Calculated properties

DFT-r2SCAN predicts that Ga₄Ti₃ (I4/mmm) has a volume of 16.0 Å³ per atom.

DFT-r2SCAN predicts that CsCu3Sc2S5 (Cmcm) has an electron density of states mass of 3.4 m_e, an effective density of conduction states at 300 K of 1.5e+20 per cm³, a distance to the next conduction band of 0.00 eV, a hole mass of 1.1 m_e, a hole density of states mass of 1.4 m_e and an effective density of valence states at 300 K of 4e+19 per cm³.

DFT-r2SCAN predicts that Ag₅Sr₂Zn₂ (P4/mmm) (remark: elastically unstable) has an elastic constant (C11) of 68.6 GPa, an elastic constant (C12) of 39.6 GPa, an elastic constant (C13) of 50.4 GPa, an elastic constant (C33) of 66.2 GPa, an elastic constant (C44) of -2.0 GPa and an elastic constant (C66) of 15.9 GPa.

r2SCAN+rVV10 gives C₂₄H₁₈N₄O₆PdS₂ (P1̄) an electrons per atom (filled shells, N 2p) of 3.8, a band centre from the valence band top (filled shells, N 2p) of -4.79 eV, an electrons per atom (filled shells, H 1s) of 0.7, a band centre from the valence band top (filled shells, H 1s) of -5.81 eV, an electrons per atom (filled shells, Pd 4d) of 8.7 and a band centre from the valence band top (filled shells, Pd 4d) of -1.63 eV.

DFT-r2SCAN gives C₅Sc₇ (C2/m) a colour CIELAB (L*) of 70, a colour CIELAB (a*) of 0.00, a colour CIELAB (b*) of 0.00 and a colour CIELAB (C*) of 0.00.

DFT-r2SCAN predicts that PdTi₃Zn₂ (P4mm) has an interband ε2 (3 eV) of 12 and an interband ε2 (5 eV) of 8.3.

DFT-r2SCAN gives Cr₂MgPd₉ (P4/mmm) a plasma frequency of 3.41 eV, a rms Fermi velocity of 2.44 ×10⁵ m/s, a resistivity times mean free path of 12.3 ×10⁻¹⁶ Ω m², a lowest plasma frequency of 2.66 eV, a highest plasma frequency of 3.73 eV and a resistivity times mean free path along best axis of 10.8 ×10⁻¹⁶ Ω m².

r2SCAN+rVV10 gives F₆H₂Rh (C2/c) a mean Bader basin volume (Rh) of 10.6 Å³, a mean Bader basin volume (H) of 1.2 Å³ and a mean Bader basin volume (F) of 14.5 Å³.